Calculated properties

According to r2SCAN, Reuss's bound at 300 K, LaNiAsO6 in #182 has a Reuss bulk modulus KR at 300 K (r2SCAN) of 159.9 GPa. At the r2SCAN, Reuss's bound at 300 K level, FeCo4Ir in #123 shows a Reuss bulk modulus KR at 300 K (r2SCAN) of 207.3 GPa. According to r2SCAN, Reuss's bound at 300 K, Na5Ca4(AsO4)4F in #82 has a Reuss bulk modulus KR at 300 K (r2SCAN) of 65.4 GPa. At the r2SCAN, Reuss's bound at 300 K level, L12 FeNi3 in #221 shows a Reuss bulk modulus KR at 300 K (r2SCAN) of 202.3 GPa. At the r2SCAN, Reuss's bound at 300 K level, Sc3TiCo4 in #229 shows a Reuss bulk modulus KR at 300 K (r2SCAN) of 107.8 GPa. According to r2SCAN, Reuss's bound at 300 K, BaMg2Si2O7 in Cmcm has a Reuss bulk modulus KR at 300 K (r2SCAN) of 77.5 GPa. According to r2SCAN, Reuss's bound at 300 K, Sc3HfIr8Al4 in #221 has a Reuss bulk modulus KR at 300 K (r2SCAN) of 209.8 GPa. According to r2SCAN, Reuss's bound at 300 K, YCoC in #131 has a Reuss bulk modulus KR at 300 K (r2SCAN) of 129.3 GPa.